First-principles data

* unsupported c-HfO2(111) film (P-43m, 5 cation layers), at -4.5% biaxial strain, bare, held to its symmetry: r2SCAN+rVV10 (remark: not checked against measurements; keeps its phase only while its symmetry is held; the k-mesh can miss a band edge) ionisation energy (polarization's positive face) 7.71 eV, ionisation energy (polarization's negative face) 7.33 eV, electron affinity (polarization's positive face) 2.95 eV, electron affinity (polarization's negative face) 2.57 eV, calculated band gap (counting any surface states) 4.8 eV
* polar o-phase (Pca21) ZrO2 (011) film with 12 layers of metal ions and vacuum on both sides, polar direction c, 38 Å² surface cell with 1 F⁻ attached to the positive face and 1 O exchanged for F on the negative face: one-shot HSE06 on r2SCAN+rVV10 orbitals and geometries (remark: not checked against measurements; the k-mesh can miss a band edge) ionisation energy (polarization's positive face) 8.91 eV, ionisation energy (polarization's negative face) 6.82 eV, electron affinity (polarization's positive face) 3.90 eV, electron affinity (polarization's negative face) 1.82 eV, calculated band gap (counting any surface states) 5.0 eV
* a free-standing (001) film of 6 cation layers cut from antipolar orthorhombic (Pbca) Hf0.5Zr0.5O2, indexed on a 10.0 × 5.2 × 5.1 Å cell, Hf and Zr in alternate planes, with 5 H2O taken up on each face per 53 Å² cell: r2SCAN+rVV10 (remark: not checked against measurements; some molecules are loosely bound and turn easily; sensitive to the arrangement of H; the k-mesh can miss a band edge) ionisation energy (mean of both faces) 6.55 eV, electron affinity (mean of both faces) 2.00 eV, calculated band gap (counting any surface states) 4.6 eV
* free-standing (110) film of 12 cation layers cut from zinc blende (F-43m) AlN, bare slab, Miller indices for a 4.4 × 4.4 × 4.4 Å cell: one-shot HSE06 on r2SCAN+rVV10 orbitals and geometries (remark: not checked against measurements; the k-mesh can miss a band edge) ionisation energy (mean of both faces) 6.49 eV, electron affinity (mean of both faces) 2.46 eV, calculated band gap (counting any surface states) 4.0 eV
* free-standing (101)-oriented anatase TiO2 film (I41/amd, 4 cation layers thick), εxx = εyy = -2%, clean slab: HSE06 on r2SCAN+rVV10 geometries (remark: not checked against measurements; the k-mesh can miss a band edge) ionisation energy (mean of both faces) 8.43 eV, electron affinity (mean of both faces) 4.44 eV, calculated band gap (counting any surface states) 4.0 eV
* free-standing (110) film of 8 cation layers cut from zinc blende (F-43m) GaN, bare slab, Miller indices for a 4.5 × 4.5 × 4.5 Å cell: r2SCAN+rVV10 (remark: not checked against measurements; the k-mesh can miss a band edge) ionisation energy (mean of both faces) 6.01 eV, electron affinity (mean of both faces) 4.09 eV, calculated band gap (counting any surface states) 1.9 eV
* free-standing GeO2 in the rutile structure (P42/mnm, (100) slab, thickness = 10 cation layers), without adsorbed species: one-shot HSE06 on r2SCAN+rVV10 orbitals and geometries (remark: not checked against measurements; the k-mesh can miss a band edge) ionisation energy (mean of both faces) 9.59 eV, electron affinity (mean of both faces) 5.77 eV, calculated band gap (counting any surface states) 3.8 eV
* C2/m β-Ga2O3 as a free-standing (-201) film of 6 cation layers, indices based on a 12.2 × 3.0 × 5.8 Å unit cell, 2×1 supercell, coverage of 6 H2O per 45 Å² on each side: one-shot HSE06 on r2SCAN+rVV10 orbitals and geometries (remark: not checked against measurements; some molecules are loosely bound and turn easily; sensitive to the arrangement of H; the k-mesh can miss a band edge) ionisation energy (mean of both faces) 7.94 eV, electron affinity (mean of both faces) 3.42 eV, calculated band gap (counting any surface states) 4.5 eV
* a free-standing (100) film of 3 cation layers cut from rutile (P42/mnm) SnO2, bare: HSE06 on r2SCAN+rVV10 geometries (remark: not checked against measurements; the k-mesh can miss a band edge) ionisation energy (mean of both faces) 8.99 eV, electron affinity (mean of both faces) 5.92 eV, calculated band gap (counting any surface states) 3.1 eV